Computed values

crystal & symmetry & system & method & remark & result \\
\hline
Pb$_{4}$MgSSe$_{4}$ & I4/m & at p = 6 GPa & DFT (PBEsol) & - & hole mass (harmonic mean over directions) 0.141 m_e \\
C6H4ClNO & P21 & at 1 GPa & rVV10 & doubtful & hole mass (harmonic mean over directions) 4.285 m_e \\
In$_{4}$ScY$_{3}$O$_{12}$ & Pm & - & DFT (PBEsol) & - & hole mass (harmonic mean over directions) 1.577 m_e \\
GaAgP$_{2}$SeS$_{5}$ & P1 & - & rev-vdW-DF2 & doubtful & hole mass (harmonic mean over directions) 0.763 m_e \\
bromoform (CHBr3) & P63 & at 4 GPa & HSE06+D3 & doubtful & hole mass (harmonic mean over directions) 0.914 m_e \\
CdPb$_{2}$Br$_{6}$ & P-31m & - & TASK & - & hole mass (harmonic mean over directions) 0.907 m_e \\
MoNb$_{2}$O$_{8}$ & Cmm2 & under biaxial strain of +1% in the (001) plane & SCAN & - & hole mass (harmonic mean over directions) 2.291 m_e \\
ordered Cd$_{0.6}$Zn$_{0.4}$S$_{0.6}$Te$_{0.4}$ & I-4m2 & - & DFT (PBEsol) & - & hole mass (harmonic mean over directions) 0.209 m_e; shear modulus (Hill average) 19.48 GPa; Young's modulus (Hill average) 52.44 GPa; elastic constant C11 89.78 GPa; elastic constant C12 31.65 GPa \\
SeOCl2 & Pca21 & - & r2SCAN+D3(BJ) & - & hole mass (harmonic mean over directions) 2.005 m_e \\
Ca2AgCuS2F2 & P-4m2 & - & AM05 & doubtful & hole mass (harmonic mean over directions) 0.881 m_e \\
ordered PbS$_{0.2}$Te$_{0.8}$ & R-3m & under biaxial strain of +2.25% in the (11-20) plane & DFT (r2SCAN) & - & hole mass (harmonic mean over directions) 0.152 m_e; energy relative to the unstrained cell 8.129 meV/atom; mean in-plane stress, positive in tension 1.681 GPa \\
tetragonal TiSnO$_{3}$ & - & - & WC & - & hole mass (harmonic mean over directions) 0.465 m_e \\
NaMnPO5 & P-1 & +1.5% shear strain between [001] and [010] & DFT (r2SCAN) & doubtful & hole mass (harmonic mean over directions) 1.949 m_e \\
LN-type zinc metastannate & - & under biaxial strain of -0.75% in the (11-20) plane & hybrid DFT (HSE06) & doubtful & hole mass (harmonic mean over directions) 2.504 m_e \\
IrPTe & P2$_{1}$/c & - & revTPSS & - & hole mass (harmonic mean over directions) 0.349 m_e \\
C2HgN2Se2 & C2/m & at 0.5 GPa & r2SCAN+D3(BJ) & - & hole mass (harmonic mean over directions) 0.927 m_e \\